DFT results

monoclinic hafnium oxide [P2<sub>1</sub>/c], Fe<sub>i</sub> defect, charge -1, spin 1/2, about C1 symmetry, nucleus: Hf with 7 O at 2.05 to 2.30 Å and 1 Fe at 2.62 Å, 2.62 Å from the atom with the most spin
functional: PBEsol on HSE06 geometries
net spin on the atom (in its Voronoi cell): -0.026 electrons

a-SiO<sub>2</sub> with a surface OH coverage of 4.1 per nm², reaction MoF6 → MoF5* + F* at a full inhibitor layer of trimethoxy(propyl)silane (bound by Si(nPr)(OMe)3 + H* → SiC5H13O2* + CH4O; 2.8 per nm²), less one molecule per cell,, 1.45 nm² supercell, gas pressure 10 Pa
functional: transition-state theory on optB88-vdW//r2SCAN+rVV10
remark: not checked against measurements; an unconfirmed saddle; one patch of a glass that a learned potential made; the slab has a lower form; with estimated vibrations
Arrhenius activation energy of the reaction from the adsorbed state (400 °C): 0.79 eV
log10 of the rate constant of the reaction from the adsorbed state in s⁻¹ (400 °C): 5.2
log10 of the forward rate per site in s⁻¹, ignoring the reverse reaction (400 °C): -1.9

hydroxylated α-Al<sub>2</sub>O<sub>3</sub>(0001) slab carrying 15.3 bridging OH groups per square nanometer of surface, surface O atom (bonded to H and 2 Al, and to Hf of the adsorbate; donating 2 H bonds to O; level with the adsorbate-free surface's top heavy atom) beside the adsorbed product of the step O-H* + HfBr4 → O-HfBr3* + HBr, coverage 0.73 × 10¹⁴ cm⁻²
functional: r2SCAN ΔSCF on r2SCAN+rVV10 geometries
remark: its lab check passed, but had no case like this; the product may have lower forms
core-level O 1s binding energy (from the vacuum level of the adsorbate-free surface, calibrated to one measured line): 536.31 eV
core-level O 1s binding-energy shift (relative to the substrate's own line): 2.07 eV
initial-state part of the O 1s shift (relative to the substrate's own line): 1.76 eV
final-state (screening) part of the O 1s shift (relative to the substrate's own line): 0.31 eV

hydroxylated wurtzite ZnO(0001), with 5.6 bridging OH per nm², reaction O-H* + ZrCp(NMe2)3 → O-Zr(C5H5)(NMe2)2* + HNMe2 (first ligand exchange), 1.08 nm² cell
functional: HSE06-D3(BJ)//r2SCAN+rVV10
remark: r2SCAN+rVV10 missed its lab check on barriers; other bonds change too; the polar slab has an unscreened field
activation barrier (from the adsorbed state): 0.36 eV
transition-state energy (relative to the separated reactants): -2.11 eV
reverse barrier (from the adsorbed products): 0.52 eV
overall barrier (largest rise from any state to a later one, desorption included): 0.36 eV

CH3CH(O)CH2NC adsorbed on Ni-terminated δ-Ni2Si(100) (axes b < a < c)
functional: rev-vdW-DF2
remark: this method missed its lab check
formation energy (against CH4(g), NH3(g), H2O(g) and H2(g)): 3.81 eV

GeSi3 [P-4m2], Pt on Ge's site, an ordered alloy
functional: HSE06 hybrid DFT
remark: this method missed its lab check
highest stable charge: 1 e

amorphous indium gallium oxide with an atomic In:Ga ratio of 1:1, In atom (neighbours O at 2.04, 2.07, 2.11, 2.15 and 2.31 Å; nearest metal Ga at 3.03 Å; 5.08 Å from the defect) at an O vacancy (charge +1; the missing O was bonded to 2 In and 1 Ga; nearest metals In at 2.0 Å, In at 3.0 Å, Ga at 3.1 Å, Ga at 3.2 Å and Ga at 3.3 Å)
functional: r2SCAN meta-GGA
remark: a learned potential made the glass; this form is never the stable one in HSE06
net s spin on the atom (in its PAW sphere): 0.004 electrons
net p spin on the atom (in its PAW sphere): 0.002 electrons
net d spin on the atom (in its PAW sphere): 0.001 electrons

P63mc ZnO containing 2.6×10²¹ cm⁻³ of Hf_Zn substitutional defects (6.25% of Zn sites), periodic neutral impurities, r2SCAN lattice of the undoped host, spin-orbit coupling neglected
functional: TASK on r2SCAN geometries
remark: not checked against measurements
Fermi level above the conduction band edge (undoped host with as many electrons in rigid bands): 2.375 eV
density of states at the Fermi level (undoped host with as many electrons in rigid bands): 4.8e+21 per eV per cm³